DFT results

At the r2SCAN meta-GGA level, Hf on InP(001) shows an interface energy E_int of -1.25 J/m².
At the r²SCAN+rVV10 level, Cmcm NiB(110) on Pmc21 AlInN2(100) [wurtzite (11-20)], fit 2 (remark: this method failed a lab check: work of separation) shows a work of separation (WoS) of 2.44 J/m².
According to r²SCAN+rVV10 with HSE06 band edges, P21 HfZrO4(001) [ferroelectric hafnia (100)] on R-3m CdCN2(01-12) has a valence band step from CdCN₂ to HfZrO₄ of -1.51 eV and a conduction band step from CdCN₂ to HfZrO₄ of 0.610 eV.
At the r²SCAN+rVV10 level, the cubic La(111)/cubic BaS(100) interface (remark: this method failed a lab check: work of separation) shows a work of separation (WoS) of 0.775 J/m².
At the r²SCAN+rVV10 level, the orthorhombic BiInO₃(010)/tetragonal AlInAs₂(100) [zincblende (110)] interface shows a work of separation (WoS) of 1.84 J/m², a shortest interfacial contact distance of 1.77 Å and a potential step due to the interface dipole of -1.35 eV.
According to r²SCAN+rVV10 with HSE06 band edges, Im-3m Nb(110) on P42/mnm SnO2(100) (remark: this method failed a lab check: a barrier's change between two metals on one substrate) has an electron barrier height of -0.499 eV and a hole barrier height of 3.35 eV.
At the r²SCAN+rVV10 level, the tetragonal NbP(103)/orthorhombic Sb₂S₃(101) interface shows a shortest interfacial contact distance of 2.48 Å and a potential step due to the interface dipole of -0.0160 eV.
According to r2SCAN meta-GGA, LuMo on amorphous HfO2 (remark: a learned potential made the glass; this method failed a lab check: effective work function on HfO₂) has a metal gate effective work function of 3.40 eV.